Q: What does LDA give for tetragonal Ge5MoRh4 (P4/mmm)?
A: The volume is 14.0 Å³/atom.